Computed values

[the Wannier-Mott model (on r2SCAN's masses and permittivity)] thortveitite-type indium germanate [C2/m]: exciton binding energy in the hydrogenic Wannier model = 0.232 eV, effective Bohr radius of the Mott-Wannier exciton = 8.6 Å